Simulation summary

Sn2In3Au4Sb [P3m1] was studied in SevenNet-l3i5 (machine-learned potential), where its shear modulus (Hill average) equals 6.09 GPa, its Young's modulus (Hill average) equals 17.71 GPa, its elastic constant C11 equals 70.58 GPa, its elastic constant C12 equals 59.09 GPa, its elastic constant C13 equals 59.16 GPa and its elastic constant C33 equals 82.35 GPa. Within PET-OMAD-S (machine-learned potential), CdInLaTeSe2 [Pm] is found to have a shear modulus (Hill average) of 11.97 GPa, a Young's modulus (Hill average) of 29.62 GPa, a Poisson's ratio (Hill average) of 0.237, a longitudinal speed of sound in a polycrystal of 2.454 km/s, a transverse speed of sound in a polycrystal of 1.440 km/s and an elastic Debye temperature of 150.9 K. Within PET-OMat-S (machine-learned potential), Sn2Ru5Si [I4/mmm] (remark: doubtful: it relaxed to a cell whose proportions differ from the given one's by over 8%) is found to have a shear modulus (Hill average) of 60.72 GPa, a Young's modulus (Hill average) of 165.5 GPa, a highest zone-centre vibration of the computed cell of 283.4 cm⁻¹, a Poisson's ratio (Hill average) of 0.362, a longitudinal speed of sound in a polycrystal of 5.177 km/s and a transverse speed of sound in a polycrystal of 2.405 km/s. Within EAM (force field), Al3NiAg2 [P3m1] (remark: doubtful: it relaxed to a cell whose proportions differ from the given one's by over 8%) is found to have a shear modulus (Hill average) of 31.07 GPa, a Young's modulus (Hill average) of 84.72 GPa, an elastic constant C11 of 167.3 GPa, an elastic constant C12 of 95.16 GPa, an elastic constant C13 of 69.44 GPa and an elastic constant C33 of 139.1 GPa. Ag6Pd2Cr [C2/m] was studied in MACE-MPA-0 (machine-learned potential), where its shear modulus (Hill average) equals 34.78 GPa, its Young's modulus (Hill average) equals 93.41 GPa, its Poisson's ratio (Hill average) equals 0.343, its longitudinal speed of sound in a polycrystal equals 3.843 km/s, its transverse speed of sound in a polycrystal equals 1.879 km/s and its elastic Debye temperature equals 244.0 K. CuCo7 [Fm-3m] was studied in SevenNet-0 (machine-learned potential), where its shear modulus (Hill average) equals 43.70 GPa, its Young's modulus (Hill average) equals 119.5 GPa, its elastic constant C11 equals 188.1 GPa, its elastic constant C12 equals 130.4 GPa, its elastic constant C44 equals 57.73 GPa and its Poisson's ratio (Hill average) equals 0.367. Mn3Hg2Se4Te [Imm2] was studied in MACE-MPA-0 (machine-learned potential), where its shear modulus (Hill average) equals 13.33 GPa, its Young's modulus (Hill average) equals 36.00 GPa, its Poisson's ratio (Hill average) equals 0.350, its longitudinal speed of sound in a polycrystal equals 3.186 km/s, its transverse speed of sound in a polycrystal equals 1.530 km/s and its elastic Debye temperature equals 165.9 K. Within r2SCAN, VN [I41md] is found to have a shear modulus (Hill average) of 288.5 GPa, a Young's modulus (Hill average) of 681.6 GPa, an elastic constant C11 of 831.5 GPa, an elastic constant C12 of 139.7 GPa, an elastic constant C13 of 144.2 GPa and an elastic constant C33 of 696.7 GPa. When VN (NaCl type, Fm-3m) is measured, the shear modulus is 142 GPa. When VN (cubic, Fm-3m) is measured, the Young's modulus is 380 GPa (298 K). WHfAg2O6 [Fm-3m] was studied in PET-OMat-S+D3(BJ) (machine-learned potential), where its shear modulus (Hill average) equals 79.02 GPa, its Young's modulus (Hill average) equals 208.4 GPa, its elastic constant C11 equals 390.9 GPa, its elastic constant C12 equals 92.36 GPa, its elastic constant C44 equals 50.12 GPa and its Poisson's ratio (Hill average) equals 0.319. Within MACE-MPA-0 (machine-learned potential), GaMnPd2 [Fm-3m] is found to have a shear modulus (Hill average) of 22.87 GPa, a Young's modulus (Hill average) of 65.34 GPa, an elastic constant C11 of 153.2 GPa, an elastic constant C12 of 152.0 GPa, an elastic constant C44 of 73.54 GPa and a Poisson's ratio (Hill average) of 0.428. In2Ni5 [Cccm] was studied in PET-OMat-S (machine-learned potential), where its shear modulus (Hill average) equals 50.99 GPa, its Young's modulus (Hill average) equals 136.6 GPa, its Poisson's ratio (Hill average) equals 0.340, its longitudinal speed of sound in a polycrystal equals 4.803 km/s, its transverse speed of sound in a polycrystal equals 2.367 km/s and its elastic Debye temperature equals 331.2 K. Ag4Sr [I4/mmm] was studied in PET-MAD-S 1.6 (machine-learned potential), where its shear modulus (Hill average) equals 14.19 GPa, its Young's modulus (Hill average) equals 39.25 GPa, its elastic constant C11 equals 60.30 GPa, its elastic constant C12 equals 46.55 GPa, its elastic constant C13 equals 55.07 GPa and its elastic constant C33 equals 90.92 GPa.